DFT results

Within r2SCAN+D3(BJ), rhombohedral Ba3As2O8 (R-3m) is found to have a theoretical band gap of 5.23 eV.

Within HSE, Gd3ScO (Pm-3m) (+2.4% biaxial strain in the (001) plane) (remark: not the ground state) is found to have a theoretical band gap of 0.00 eV.

monoclinic PbZn3Se2Te2 (Cm) was studied in HISS, where its theoretical band gap equals 1.84 eV.

Within mTASK, trigonal SrCaNI (P-3m1) is found to have a theoretical band gap of 3.57 eV.

monoclinic Sr6S5Se (C2/m) (+2.25% biaxial strain in (001), no Poisson relaxation) was studied in HSE, where its theoretical band gap equals 3.40 eV.

Cu2MgGeS2Te2 (Fmm2) (on the lattice of Cu2CdGeS2Te2) was studied in evGW0@r2SCAN, where its theoretical band gap equals 0.84 eV.

monoclinic Cs2SrZn2Se4 (C2/m) was studied in HSE, where its theoretical band gap equals 2.80 eV.

tetragonal TiCu2Ag (P4mm) was studied in HSE, where its theoretical band gap equals 0.00 eV.

cubic YRhTe (F-43m) was studied in r2SCAN0, where its theoretical band gap equals 1.73 eV.

Within HSE, orthorhombic CsK2Br3 (Immm) (under 4 GPa pressure) is found to have a theoretical band gap of 5.97 eV.

monoclinic ordered In0.6Al0.4As0.6P0.4 (Cm) was studied in HSE, where its theoretical band gap equals 1.60 eV.

Within GGA-PBEsol, monoclinic KAgZn3O4 (Cm) is found to have a theoretical band gap of 0.32 eV.

monoclinic ordered Sb2Se2Te0.5S0.5 (P2/m) (-1.5% (001) biaxial strain) was studied in r²SCAN, where its theoretical band gap equals 0.28 eV.

monoclinic KRbMgZn2Se4 (Cm) was studied in RS-DDH, where its theoretical band gap equals 3.40 eV.

monoclinic Ge4Si3C (Pm) (-3.6% biaxial strain in (100), no Poisson relaxation) was studied in LDA, where its theoretical band gap equals 0.00 eV.

Within AK13, orthorhombic Be2C3 (Pnnm) (+2.4% axial strain in the [010] direction) is found to have a theoretical band gap of 1.68 eV.

hexagonal VIr3 (P6_3/mmc) was studied in WC, where its theoretical band gap equals 0.00 eV.

rhombohedral HgHfCl6 (R-3) (+4.5% axial strain in the [0001] direction) was studied in LDA, where its theoretical band gap equals 1.95 eV.

Within SCAN, hexagonal SrZn2Ag3 (P6/mmm) (lattice parameters set to SrMg2Ag3 values) is found to have a theoretical band gap of 0.00 eV.

In the lab, unstrained YGa2 (C32, P6/mmm) shows a band gap of 0 eV (a metal, no gap). Within GGA-PBEsol, YGa2 (Cmcm) (on the lattice of ScGa2) is found to have a theoretical band gap of 0.00 eV.

Within r²SCAN, tetragonal ScZrSi2Bi2 (P4mm) is found to have a theoretical band gap of 0.00 eV.

Within LDA, monoclinic Mg2Hf2GeO8 (C2) is found to have a theoretical band gap of 3.30 eV.

rhombohedral AgRhS2 (R-3m) was studied in PBEsol+DMFT, where its theoretical band gap equals 1.10 eV.

rhombohedral ordered In0.375Ga0.625Sb (R3m) was studied in GGA-PBEsol, where its theoretical band gap equals 0.00 eV.

Within HISS, orthorhombic TlInZnSiTe4 (I222) (+1% axial strain in the [100] direction) is found to have a theoretical band gap of 0.69 eV.

Within HSE, hexagonal ScV3B8 (P6/mmm) is found to have a theoretical band gap of 0.00 eV.

cubic Fr2AgAsCl6 (Fm-3m) (-2.4% (001) biaxial strain) was studied in DD-RSH-CAM, where its theoretical band gap equals 2.82 eV.

rhombohedral ordered Cd0.2Zn0.8Se0.2Te0.8 (R3m) (-2.4% (10-10) biaxial strain) was studied in HSE, where its theoretical band gap equals 1.23 eV.

Within GGA-PBEsol, tetragonal TaV3Pt4 (I4/mmm) is found to have a theoretical band gap of 0.00 eV.

Within HSE, Cs3RbAg2Bi2 (Pm) is found to have a theoretical band gap of 1.23 eV.

monoclinic TaPtSe3Te (Cm) (-3.6% biaxial strain in (100), no Poisson relaxation) was studied in LDA, where its theoretical band gap equals 0.00 eV.

Within r²SCAN, MgInGaO4 (R3m) (-3% biaxial strain in the (0001) plane, other dimensions held) is found to have a theoretical band gap of 3.12 eV.